First-principles data

compound  space group  system  theory  remark  result
NaSmS2  R-3m  holes  r2SCAN + spin-orbit coupling  -  highest power factor over relaxation time (300 K) 14 ×10¹⁰ W/(m K² s); highest power factor over relaxation time (600 K) 40 ×10¹⁰ W/(m K² s); highest power factor over relaxation time (900 K) 63 ×10¹⁰ W/(m K² s)
Sr2GeS4  P21/m  electrons  HSE06 + spin-orbit coupling  -  highest power factor over relaxation time (300 K) 7.2 ×10¹⁰ W/(m K² s); highest power factor over relaxation time (600 K) 19 ×10¹⁰ W/(m K² s); highest power factor over relaxation time (900 K) 32 ×10¹⁰ W/(m K² s)
Hg$_{2}$MgS$_{3}$  Imm2  electrons  HSE06 + spin-orbit coupling  -  highest power factor over relaxation time (300 K) 1.6 ×10¹⁰ W/(m K² s); highest power factor over relaxation time (600 K) 4.3 ×10¹⁰ W/(m K² s); highest power factor over relaxation time (900 K) 7.8 ×10¹⁰ W/(m K² s)
SrPdP2O7  Imma  electrons  r2SCAN + spin-orbit coupling  The undoped crystal's own electrons and holes change the coefficient by 10 μV/K or more up to 10¹⁸ per cm³ at 600 K and up to 10²⁰ at 900 K, and the second set's often at heavier doping and lower temperature too. Those values, of which some even have their sign reversed, hang on the gap, and on giving electrons and holes the same relaxation time. r2SCAN usually makes a gap too narrow. HSE06 gives these bands a gap of 2.55 eV; The electrons are so heavy that they may hop rather than move in bands, which the calculation assumes  highest power factor over relaxation time (300 K) 5.8 ×10¹⁰ W/(m K² s); highest power factor over relaxation time (600 K) 6.3 ×10¹⁰ W/(m K² s); highest power factor over relaxation time (900 K) 5.8 ×10¹⁰ W/(m K² s)
Cd3ZnO4  Pmn21  holes  HSE06 + spin-orbit coupling  -  highest power factor over relaxation time (with a coefficient of at least 100 microvolt per K, 300 K) 11 ×10¹⁰ W/(m K² s)
CaKCl$_{3}$  Pm$\bar{3}$m  electrons  HSE06 + spin-orbit coupling  -  highest power factor over relaxation time (300 K) 2.8 ×10¹⁰ W/(m K² s); highest power factor over relaxation time (600 K) 7.8 ×10¹⁰ W/(m K² s); highest power factor over relaxation time (900 K) 14 ×10¹⁰ W/(m K² s)
GaAg$_{2}$BSe$_{4}$  I$\bar{4}$  electrons  HSE06 + spin-orbit coupling  -  highest power factor over relaxation time (300 K) 1.5 ×10¹⁰ W/(m K² s); highest power factor over relaxation time (600 K) 4.0 ×10¹⁰ W/(m K² s); highest power factor over relaxation time (900 K) 7.3 ×10¹⁰ W/(m K² s)
Mg4SnGe  R-3m  holes  r2SCAN + spin-orbit coupling  The undoped crystal's own electrons and holes change the coefficient by 10 μV/K or more up to 10¹⁹ per cm³ at 300 K, up to 10¹⁹ at 600 K and up to 10²⁰ at 900 K, and the second set's often at heavier doping and lower temperature too. Those values, of which some even have their sign reversed, hang on the gap, and on giving electrons and holes the same relaxation time. r2SCAN usually makes a gap too narrow. HSE06 gives these bands a gap of 0.13 eV  highest power factor over relaxation time (300 K) 6.6 ×10¹⁰ W/(m K² s); highest power factor over relaxation time (600 K) 23 ×10¹⁰ W/(m K² s); highest power factor over relaxation time (900 K) 47 ×10¹⁰ W/(m K² s)